DFT results

1. Rb2GaAlTe4 (Fddd): r²SCAN+rVV10 ΔE_hull 47 meV/atom, crystal binding energy relative to isolated atoms 3.17 eV atom⁻¹, density ρ 4.24 g/cc, heat of formation with spin-orbit effects included -0.854 eV atom⁻¹
2. WSeS (P-3m1): r²SCAN+rVV10 electron density-of-states effective mass 1.8 m_e, electron effective density of states (Nc) at room temperature 6.1e+19 per cm³, energy offset of the second conduction band from the first 0.59 eV, m_h 0.83 m_e, hole density-of-states effective mass 0.84 m_e, N_V (300 K) 1.9e+19 per cm³
3. Cs4SnSiSe6 (Cm, #8): r²SCAN+rVV10 computed min. direct gap 2.19 eV, computed band gap with SOC 2.18 eV
4. C12H22Br2 (C2/c): r²SCAN+rVV10 single-crystal elastic constant C46 -1.3 GPa
5. Ca4IrGa12 (Im-3m, #229): r²SCAN interband imaginary permittivity ε″ at 3 eV 13, interband imaginary permittivity ε″ at 5 eV 6.6
6. La2Pd3Zn2 (Cmcm, #63): r²SCAN occupation n_3d per Zn atom 10, E_F-referenced center of mass of the occupied Zn 3d partial DOS -7.38 eV
7. Rb2H2P2O6·2H2O (P2_1/c, #14): HSE06 computed min. direct gap 6.68 eV, computed band gap with SOC 6.68 eV
8. TlNiMo2O8 (P-3m1, #164): r²SCAN+U occupation n_6s per Tl atom 1.4, centroid of the occupied Tl 6s PDOS (E_VBM = 0) -3.49 eV, occupation n_6p per Tl atom 0.6, centroid of the occupied Tl 6p PDOS (E_VBM = 0) -4.14 eV, occupation n_3d per Ni atom 8.1, centroid of the occupied Ni 3d PDOS (E_VBM = 0) -3.01 eV
9. (NO2)PF6 (Cmmm, #65): r²SCAN+rVV10 energy separation between the two highest valence bands 0.00 eV
10. ZrPd5Au6 (Immm, #71): r²SCAN interband imaginary permittivity ε″ at 0.5 eV 91, interband imaginary permittivity ε″ at 0.75 eV 47, interband imaginary permittivity ε″ at 1 eV 34, interband imaginary permittivity ε″ at 1.25 eV 29, interband imaginary permittivity ε″ at 1.5 eV 31, interband imaginary permittivity ε″ at 2 eV 21
11. Ca2Co2Sn2C (C2/m, #12): r²SCAN net magnetization 0.00 μ_B/atom
12. SrRh2SnBi (P4/nmm, #129): r²SCAN occupation n_6s per Bi atom 1.7, E_F-referenced center of mass of the occupied Bi 6s partial DOS -11.63 eV, occupation n_6p per Bi atom 3.5, E_F-referenced center of mass of the occupied Bi 6p partial DOS -3.55 eV